RhPtGe2 [Pmn21], (010) surface, 11.1 Å film by HSE06 -> work function φ 4.71 eV
pyrite-type MgTe$_{2}$ [Pa$\bar{3}$], (110) facet, 7.4 Å thick by HSE06@PBE -> ionisation energy 5.20 eV
tetragonal Au-Ag-In compound Au$_{15}$AgIn$_{4}$ [P4/mmm], Al at the In position (site 2 of 2), sublattice concentration 1/8 by PBEsol -> average DOS within approximately ±0.4 eV of the Fermi level 0.326 states/eV per atom
tetragonal Hf-Zn compound Hf$_{2}$Zn [I4/mmm], Ta at the Hf position, sublattice concentration 1/18 by AM05 -> average DOS within approximately ±0.4 eV of the Fermi level 0.743 states/eV per atom
tetragonal ordered SrS$_{0.2}$Se$_{0.8}$ [I4/mmm], neutral Sr vacancy (next to 4 S and 2 Se), supercell of 30 atoms by r2SCAN+rVV10 (remark: doubtful: the moment doesn't fit the electron count, so bands are partly filled on this k-mesh) -> cell spin magnetic moment 1.523 μ_B, largest local magnetic moment (spin contribution) 0.717 μ_B
tetragonal Nb-Ni compound NbNi$_{8}$ [I4/mmm], (100) facet, 15.0 Å thick by r2SCAN (remark: doubtful) -> surface energy γ 2.51 J/m²
Ge8SSe3Te4 [Pm], Bi substituting for Te (site 4 of 4), 1 in 8 by OFR2 (remark: doubtful: it includes the strain energy of another functional's geometry) -> energy of substitution 1.03 eV
η-Mn$_{3}$N$_{2}$, (110) facet, 4.0 Å thick by HSE06 (remark: not the ground state) -> theoretical VBM–CBM gap 0.00 eV